Simulation summary

HgZn3O4 (I-4m2, tetragonal) / DD-r2SCANH with spin-orbit coupling / minimum direct energy gap less the fundamental gap with the dielectric-dependent hybrid DD-r²SCANH 0.18 eV
Mg2HfZrN4 (R-3m, rhombohedral) / DD-r2SCANH with spin-orbit coupling / minimum direct energy gap less the fundamental gap with the dielectric-dependent hybrid DD-r²SCANH 0.80 eV
CuGaSiTe2Se2 (C2, monoclinic) / DD-r2SCANH with spin-orbit coupling / minimum direct energy gap less the fundamental gap with the dielectric-dependent hybrid DD-r²SCANH 0.30 eV
ScSF (P42/mmc, tetragonal) / DD-r2SCANH / minimum direct energy gap less the fundamental gap with the dielectric-dependent hybrid DD-r²SCANH 0.00 eV
TiGeO4 (Cmmm) / DD-r2SCANH with spin-orbit coupling / minimum direct energy gap less the fundamental gap with the dielectric-dependent hybrid DD-r²SCANH 0.00 eV
Mg4V2O9 (P-3c1, trigonal) / DD-r2SCANH / minimum direct energy gap less the fundamental gap with the dielectric-dependent hybrid DD-r²SCANH 0.05 eV
ZrTeO5 (C2/c, monoclinic) / DD-r2SCANH with spin-orbit coupling / minimum direct energy gap less the fundamental gap with the dielectric-dependent hybrid DD-r²SCANH 0.45 eV
Ba3W2O9 (R-3c) / DD-r2SCANH with spin-orbit coupling / minimum direct energy gap less the fundamental gap with the dielectric-dependent hybrid DD-r²SCANH 0.04 eV
HgBeO2 (P21, monoclinic) / DD-r2SCANH with spin-orbit coupling / minimum direct energy gap less the fundamental gap with the dielectric-dependent hybrid DD-r²SCANH 0.00 eV
Ir4Si3As2Te3 (P-1, triclinic) / DD-r2SCANH with spin-orbit coupling / minimum direct energy gap less the fundamental gap with the dielectric-dependent hybrid DD-r²SCANH 0.00 eV
SbI3Br2Cl6 (P-1) / DD-r2SCANH with spin-orbit coupling / minimum direct energy gap less the fundamental gap with the dielectric-dependent hybrid DD-r²SCANH 0.02 eV
ZnBe4Se5 (P21, monoclinic) / DD-r2SCANH with spin-orbit coupling / minimum direct energy gap less the fundamental gap with the dielectric-dependent hybrid DD-r²SCANH 0.35 eV
YIn3S6 (P21/m, monoclinic) / DD-r2SCANH with spin-orbit coupling / minimum direct energy gap less the fundamental gap with the dielectric-dependent hybrid DD-r²SCANH 0.19 eV
YCu2ScS4 (P2/m, monoclinic) / DD-r2SCANH with spin-orbit coupling / minimum direct energy gap less the fundamental gap with the dielectric-dependent hybrid DD-r²SCANH 0.36 eV
tetragonal bismuthyl iodide / DD-r2SCANH with spin-orbit coupling / minimum direct energy gap less the fundamental gap with the dielectric-dependent hybrid DD-r²SCANH 0.07 eV
NiAs-type magnesium selenide (P63/mmc, hexagonal) / DD-r2SCANH with spin-orbit coupling / minimum direct energy gap less the fundamental gap with the dielectric-dependent hybrid DD-r²SCANH 0.12 eV
Li2Ba2Mg2Al2GeSiN8 (C2, monoclinic) / DD-r2SCANH with spin-orbit coupling / minimum direct energy gap less the fundamental gap with the dielectric-dependent hybrid DD-r²SCANH 0.13 eV
CrTi4O11 (P21/m, monoclinic) / DD-r2SCANH / minimum direct energy gap less the fundamental gap with the dielectric-dependent hybrid DD-r²SCANH 0.45 eV
HgMoO4 (C2/c) / DD-r2SCANH with spin-orbit coupling / minimum direct energy gap less the fundamental gap with the dielectric-dependent hybrid DD-r²SCANH 0.27 eV
La3Bi2Ga3O12 (Ia-3d) / DD-r2SCANH with spin-orbit coupling / minimum direct energy gap less the fundamental gap with the dielectric-dependent hybrid DD-r²SCANH 0.00 eV
CuZn2ScO4 (P-3m1) / DD-r2SCANH with spin-orbit coupling / minimum direct energy gap less the fundamental gap with the dielectric-dependent hybrid DD-r²SCANH 0.74 eV
CsY3F10 (Fm-3m, cubic) / DD-r2SCANH with spin-orbit coupling / minimum direct energy gap less the fundamental gap with the dielectric-dependent hybrid DD-r²SCANH 0.00 eV
CdBeSe2 (Pna21) / DD-r2SCANH with spin-orbit coupling / minimum direct energy gap less the fundamental gap with the dielectric-dependent hybrid DD-r²SCANH 0.00 eV
GeSeS (P21/c, monoclinic) / DD-r2SCANH with spin-orbit coupling / minimum direct energy gap less the fundamental gap with the dielectric-dependent hybrid DD-r²SCANH 0.16 eV